Computed values

According to HSE06 hybrid DFT, the neutral H interstitial in 6R-CaSi2 (simulation box of 24 atoms) (remark: doubtful) has a density of states within about 0.4 eV of the Fermi energy of 0.193 states/eV per atom.
At the r2SCAN meta-GGA level, the (11-20) surface of Y3PSe2 (space group P-3m1) (8.0 Å film) shows a density of states within about 0.2 eV of the Fermi energy of 0.546 states/eV per atom.